First-principles data

## oxygen interstitial (O_i) in amorphous InGaZnO4, charge -1, with O bonded to Ga at 1.89 Å, Zn at 2.09 Å, In at 2.19 Å
r²SCAN results
remark: a learned potential made the glass; a lower form of another sort isn't counted
net Bader charge of that oxygen atom: -1.01 e